Simulation summary

compound & system & functional & remark & excess activation energy of vacancy-mediated hopping over Ni's own (hop barrier difference less vacancy binding) [eV] \\
\hline
In substituting for Ni in amorphous Ni$_{50}$Zr$_{50}$ & avg. over sites & r2SCAN & this method missed its lab check; a learned potential made the glass; only 1 site gave a value; sites were chosen for an easy hop of the host's atom & -0.49 \\